Calculated properties

| formula | theory | nearest Co neighbor distance in the transition-state geometry of the most favorable hop [Å] | Δz from the clean surface's topmost atom, at the saddle point of the hop with the lowest activation energy [Å] | Bader charge at the transition state for the most favourable hop [e] | absolute Hirshfeld spin moment of the adatom at the saddle point of the easiest hop [μ_B] |
|---|---|---|---|---|---|
| Ir/Co(0001) (single adatom, 3% biaxial tensile strain) | RPBE | 2.33 | 1.77 | -0.51 | 1.47 |